[HISS] interstitial hydrogen close to the interface between Al2SiO5 and GaN(0001), Al2SiO5 on N-face GaN(000-1), interface 2, 5.1 Å deep in the GaN, 1 N neighbours for q = +1, 3 Ga for q = -1 (remark: one site in one model; shallow levels aren't counted): lowest-energy charge state with the Fermi level at the GaN valence band edge = 1 e, stable charge q at the GaN conduction-band edge Fermi level position = -1 e
[HISS] C on Ga's site with added H near the interface of Si3N4 on the polar faces of GaN, depth 0.5 Å in the GaN, Ga-polar (0001) face against Si3N4, interface 1 (remark: one site in one model; shallow levels aren't counted; includes a wider rearrangement of the stack): lowest-energy charge state with the Fermi level at the GaN valence band edge = 2 e, stable charge q at the GaN conduction-band edge Fermi level position = -2 e
[TASK] C on Ga's site with added H near the interface of Al2O3 on GaN(0001), depth 5.9 Å in the GaN, Ga-polar (0001) face against Al2O3, interface 1 (remark: one site in one model; shallow levels aren't counted; the passivant doesn't stay bonded at the defect): lowest-energy charge state with the Fermi level at the GaN valence band edge = 2 e, stable charge q at the GaN conduction-band edge Fermi level position = 0.00 e